Simulation summary

r2SCAN+D3(BJ) gives selenium substituting for oxygen in trigonal Bi2SrO6 (No. 162) (1/18 substitution) a calculated largest gap near EF of 0.778 eV and a calculated energy separation between the highest filled and lowest empty states of 0.778 eV. In the lab, undoped Bi2SrO6 (PbSb2O6 type, P-31m) shows a band gap of 1.93 eV.
DFT-r2SCAN gives rhombohedral SnSrNa2I6 (No. 146) a calculated largest gap near EF of 3.313 eV and a calculated energy separation between the highest filled and lowest empty states of 3.313 eV.